Calculated properties

compound; symmetry; system; method; remark; enthalpy relative to the R-3m structure [meV/atom]
zinc-blende GaSb; F-43m; at 2 GPa; PBEsol; -; -214.0
ZnMg3S4; Pm-3m; at 6 GPa; PBE; doubtful: it includes the strain energy of another functional's geometry; -1.87